| Compound | Space group | Functional | Result |
|---|---|---|---|
| cubic MgRb₆Br₈ | Fm-3m | r2SCAN+rVV10 shifted to the HSE06 gap | E_onset (direct absorption, α = 10/μm) 6.46 eV; coefficient of direct absorption for 589 nm light 0.00 per μm; limiting efficiency of a 0.5-micrometre-thick solar cell based on the direct absorption spectrum 0.0 % |
| cubic GdNaCs₂F₆ | Fm-3m | r2SCAN shifted to the HSE06 gap | E_onset (direct absorption, α = 10/μm) 9.70 eV; coefficient of direct absorption for 589 nm light 0.00 per μm; limiting efficiency of a 0.5-micrometre-thick solar cell based on the direct absorption spectrum 0.0 % |
| Ba2ScSbO6 | Fm-3m | r2SCAN shifted to the HSE06 gap | E_onset (direct absorption, α = 10/μm) 6.39 eV; coefficient of direct absorption for 589 nm light 0.00 per μm; limiting efficiency of a 0.5-micrometre-thick solar cell based on the direct absorption spectrum 0.0 % |
| Rb2LiPBr6 | Fm-3m | r2SCAN+rVV10 shifted to the HSE06 gap | E_onset (direct absorption, α = 10/μm) 3.14 eV; coefficient of direct absorption for 589 nm light 0.00 per μm; limiting efficiency of a 0.5-micrometre-thick solar cell based on the direct absorption spectrum 2.7 % |
| cubic FeFr₃F₆ | Fm-3m | r2SCAN+U shifted to the HSE06 gap | E_onset (direct absorption, α = 10/μm) 6.33 eV; coefficient of direct absorption for 589 nm light 0.00 per μm; limiting efficiency of a 0.5-micrometre-thick solar cell based on the direct absorption spectrum 0.0 % |
| cubic IrTl₂NaF₆ | Fm-3m | r2SCAN shifted to the HSE06 gap | E_onset (direct absorption, α = 10/μm) 6.13 eV; coefficient of direct absorption for 589 nm light 0.00 per μm; limiting efficiency of a 0.5-micrometre-thick solar cell based on the direct absorption spectrum 0.0 % |
| cubic PaNaF₆ | Fm-3m | r2SCAN shifted to the HSE06 gap | E_onset (direct absorption, α = 10/μm) 7.91 eV; coefficient of direct absorption for 589 nm light 0.00 per μm; limiting efficiency of a 0.5-micrometre-thick solar cell based on the direct absorption spectrum 0.0 % |
| cubic ordered Cs₀.₂₅Na₀.₇₅HgF₃ | Im-3 | r2SCAN shifted to the HSE06 gap | E_onset (direct absorption, α = 10/μm) 5.11 eV; coefficient of direct absorption for 589 nm light 0.00 per μm; limiting efficiency of a 0.5-micrometre-thick solar cell based on the direct absorption spectrum 0.1 % |
| Zn4P6ON12 | I-43m | r2SCAN shifted to the HSE06 gap | E_onset (direct absorption, α = 10/μm) 5.65 eV; coefficient of direct absorption for 589 nm light 0.00 per μm; limiting efficiency of a 0.5-micrometre-thick solar cell based on the direct absorption spectrum 0.0 % |
| Fr2NaGaCl6 | Fm-3m | r2SCAN+rVV10 shifted to the HSE06 gap | E_onset (direct absorption, α = 10/μm) 7.30 eV; coefficient of direct absorption for 589 nm light 0.00 per μm; limiting efficiency of a 0.5-micrometre-thick solar cell based on the direct absorption spectrum 0.0 % |
| cubic ZrBiBaNaO₆ | F-43m | r2SCAN shifted to the HSE06 gap | E_onset (direct absorption, α = 10/μm) 4.32 eV; coefficient of direct absorption for 589 nm light 0.00 per μm; limiting efficiency of a 0.5-micrometre-thick solar cell based on the direct absorption spectrum 0.1 % |
| cubic RuCeRbH₆ | F-43m | r2SCAN shifted to the HSE06 gap | E_onset (direct absorption, α = 10/μm) 3.38 eV; coefficient of direct absorption for 589 nm light 0.00 per μm; limiting efficiency of a 0.5-micrometre-thick solar cell based on the direct absorption spectrum 0.8 % |
| monoclinic U₂Tm₃O₁₀ | C2/m | r2SCAN+U shifted to the HSE06 gap | E_onset (direct absorption, α = 10/μm) 1.76 eV; limiting efficiency of a 0.5-micrometre-thick solar cell based on the direct absorption spectrum 22.0 % |
| triclinic Ag₂KGeF₈ | P-1 | r2SCAN shifted to the HSE06 gap | E_onset (direct absorption, α = 10/μm) 1.39 eV; limiting efficiency of a 0.5-micrometre-thick solar cell based on the direct absorption spectrum 23.2 % |
| cubic Hg₃Se₂Cl₂ | I2₁3 | r2SCAN+rVV10 shifted to the HSE06 gap | E_onset (direct absorption, α = 10/μm) 3.76 eV; coefficient of direct absorption for 589 nm light 0.00 per μm; limiting efficiency of a 0.5-micrometre-thick solar cell based on the direct absorption spectrum 2.6 % |
| cubic AlAgFr₂Cl₆ | Fm-3m | r2SCAN+rVV10 shifted to the HSE06 gap | E_onset (direct absorption, α = 10/μm) 6.36 eV; coefficient of direct absorption for 589 nm light 0.00 per μm; limiting efficiency of a 0.5-micrometre-thick solar cell based on the direct absorption spectrum 0.0 % |